DFT (r2SCAN) run on Fe7Pt (Im-3m) finished: highest magnetic moment on any atom = 2.95 Bohr magnetons, saturation magnetisation μ_0M_s = 2.33 T, absolute value of the spin polarization at E_F = 24 %, magnetic energy difference ΔE = E_other − E_FM (lowest-energy other order) = 188 meV per magnetic atom
DFT (r2SCAN) run on Sc3Co8Sn (R3m, rhombohedral) finished: highest magnetic moment on any atom = 1.76 Bohr magnetons, saturation magnetisation μ_0M_s = 0.77 T, absolute value of the spin polarization at E_F = 75 %, magnetic energy difference ΔE = E_other − E_FM (lowest-energy other order) = 50 meV per magnetic atom